Calculated properties

With r2SCAN-D4//ωB97X-D3(BJ), we obtain for gaseous NbMe⁻ (quartet, anion of: methylniobium) (remark: a ground state's spin is unsure) an Eel(S = 5/2) − Eel(S = 3/2) of -0.17 eV.

With ωB97M-V//ωB97X-D3(BJ), we obtain for gaseous RuBr2⁺ (quartet, cation of: ruthenium dibromide) (remark: a ground state's spin is unsure) an Eel(S = 5/2) − Eel(S = 3/2) of 0.16 eV.

With PBE0-D3(BJ)//ωB97X-D3(BJ), we obtain for gaseous RuCl4⁻ (quartet, anion of: ruthenium tetrachloride) an Eel(S = 5/2) − Eel(S = 3/2) of 0.19 eV and an electronic energy difference E(doublet) − E(quartet) of 0.53 eV.

Calculations on gaseous OsCl (name: osmium monochloride) with r2SCAN-D4//ωB97X-D3(BJ) yield an Eel(S = 5/2) − Eel(S = 3/2) of 0.21 eV.

Calculations on gaseous Mo(CO)(N2)⁻ (quartet, anion of: carbonyl(dinitrogen)molybdenum) with r2SCAN-D4//ωB97X-D3(BJ) (remark: a ground state's spin is unsure) yield an Eel(S = 5/2) − Eel(S = 3/2) of 0.63 eV.

With r2SCAN-D4//ωB97X-D3(BJ), we obtain for gaseous Fe(acac)2⁻ (quartet, anion of: bis(acetylacetonato)iron) an Eel(S = 5/2) − Eel(S = 3/2) of 0.15 eV.

Calculations on gaseous W(CO)(NH3)⁻ (quartet, anion of: ammine(carbonyl)tungsten) with B2GP-PLYP-D3(BJ)//ωB97X-D3(BJ) yield an Eel(S = 5/2) − Eel(S = 3/2) of 0.26 eV.

With B2GP-PLYP-D3(BJ)//ωB97X-D3(BJ), we obtain for gaseous MnH(CO)⁻ (quartet, anion of: carbonylhydridomanganese) an Eel(S = 5/2) − Eel(S = 3/2) of 0.09 eV.

With r2SCAN-D4//ωB97X-D3(BJ), we obtain for gaseous W(N2)⁻ (quartet, anion of: (dinitrogen)tungsten) (remark: a ground state's spin is unsure) an Eel(S = 5/2) − Eel(S = 3/2) of 0.24 eV.